Q: What does r²SCAN-D4/SMD//B3LYP-D4 give for the aqueous In(OH)<sub>2</sub>(H<sub>2</sub>O)-NHIn(OH)<sub>2</sub>(H<sub>2</sub>O) + HF<sub>2</sub>⁻ reaction (In–N cleavage, InN cluster model) (3 further explicit waters, etchant at 1 mol/L, an alternative to the lowest path found, a path on which the metal first binds the new group) (remark: this method missed its lab check; the metal has fewer neighbors than in many solids, so may react far more easily than its film; the metal may hold too few waters; ωB97M-V's barriers on metals are below measured ones; forms with a further bridge, which can be much lower, were left out)?
A: The Gibbs energy barrier at 25 °C (largest rise from the reactants or any minimum reached first) is 59.3 kJ/mol.

Q: What does r2SCAN meta-GGA give for an H atom (of a hydroxyl; nearest O at 0.976 and 1.85 Å; its O has Zn at 1.96 Å (which has 4 O), Zn at 2.00 Å (4 O), Zn at 2.21 Å (5 O)) at interstitial H (charge -1; as a hydroxyl; nearest metals Zn at 2.3 Å, Zn at 2.5 Å, Zn at 2.5 Å, Zn at 2.5 Å and In at 2.8 Å) in amorphous ternary oxide containing indium and zinc in a mole ratio of 1 to 5 (remark: such values missed their lab check, which had only other elements; a learned potential made the glass; it may ionize in a larger cell; metals trap two of the electrons, and in HSE06 such forms are almost never as stable as charge +1; includes a lasting rearrangement of the glass)?
A: The quadrupole coupling C_Q of ²H is 0.258 MHz and the field-gradient asymmetry η is 0.05.